Calculated properties

Task: estimate the MACE-MPA-0+D3(BJ) (machine-learned potential) result for neutral antisite S on the Se sublattice (SSe) in Hf2S3Se (space group #156) (24-site supercell, all Δμ = 0 relative to the elemental phases).
Answer: defect formation energy -0.52 eV

Q: What does PET-OMat-S (machine-learned potential) give for a neutral O monovacancy (VO) in Cu2O (space group #134) (Cu-rich chemical potentials, 24 atoms per supercell, biaxial ε∥ = +0.8% in (001))?
A: The defect formation energy is 0.94 eV.

Task: estimate the DFT-LDA result for a neutral native Nb interstitial (Nb_i) in NbS2Cl2 (space group #12) (30-site supercell, all Δμ = 0 relative to the elemental phases) (remark: doubtful: it includes the strain energy of another functional's geometry).
Answer: defect formation energy 0.00 eV

Q: What does GGA-PBE give for a neutral Hf monovacancy (VHf) (site 1 of 2) in Hf2ZrTiSi4 (space group #6) (32-site supercell, all Δμ = 0 relative to the elemental phases) (remark: doubtful: it includes the strain energy of another functional's geometry)?
A: The defect formation energy is 3.58 eV.

Q: What does MACE-MPA-0 (machine-learned potential) give for a neutral Cs monovacancy (VCs) in rock salt CsCl (32-atom simulation cell, Cs-rich chemical potentials)?
A: The defect formation energy is 2.86 eV.

Task: estimate the GGA-PBE result for neutral antisite Ge on the W sublattice (GeW) (site 1 of 2) in W2GeSiO8 (space group #47) (36-site supercell, all Δμ = 0 relative to the elemental phases).
Answer: defect formation energy -0.21 eV

Q: What does r2SCAN meta-GGA give for a neutral Sb monovacancy (VSb) (site 2 of 2) in Mg3Sb2P4 (space group #215) (36-site supercell, all Δμ = 0 relative to the elemental phases)?
A: The defect formation energy is -0.19 eV.

Task: estimate the DFT-LDA result for a neutral Nb monovacancy (VNb) in TaNbN2 (space group #44) (32-site supercell, all Δμ = 0 relative to the elemental phases).
Answer: defect formation energy 4.00 eV

Task: estimate the GGA-PBEsol result for a neutral W monovacancy (VW) (site 2 of 3) in W3MoSSe7 (space group #156) (36-site supercell, all Δμ = 0 relative to the elemental phases) (remark: doubtful: it includes the strain energy of another functional's geometry).
Answer: defect formation energy 4.79 eV

Task: estimate the DFT-LDA result for a neutral Te interstitial in ReSTe (space group I-4m2) (24-atom cell, from the pure elements) (remark: doubtful: it includes the strain energy of another functional's geometry).
Answer: defect formation energy 4.29 eV

Task: estimate the GGA-PBEsol result for a neutral Cs monovacancy (VCs) (site 2 of 2) in Cs2Mg2Br3I3 (space group #187) (30-site supercell, all Δμ = 0 relative to the elemental phases).
Answer: defect formation energy 4.24 eV

Q: What does SevenNet-0 (machine-learned potential) give for a neutral Ge monovacancy (VGe) in A15 Nb3Ge (space group #223) (32-atom simulation cell, Ge-rich chemical potentials)?
A: The defect formation energy is 3.51 eV.

Q: What does MACE-MPA-0 (machine-learned potential) give for a neutral In monovacancy (VIn) (site 2 of 2) in InAlGaN3 (space group #25) (24-site supercell, all Δμ = 0 relative to the elemental phases)?
A: The defect formation energy is 5.85 eV.

Q: What does PBE+D3(BJ) give for a neutral S monovacancy (VS) in WMoS2Se2 (space group #187) (24-site supercell, all Δμ = 0 relative to the elemental phases)?
A: The defect formation energy is 3.71 eV.

Task: estimate the PET-OMat-S (machine-learned potential) result for neutral antisite Sc on the In sublattice (ScIn) in InScO3 (space group #155) (40-site supercell, all Δμ = 0 relative to the elemental phases).
Answer: defect formation energy -4.93 eV

Task: estimate the GGA-PBE result for a neutral O vacancy (next to 2 Sn and 1 Zr) in ZrSn2GeO8 (space group I-4) (24-atom cell, from the pure elements).
Answer: defect formation energy 3.13 eV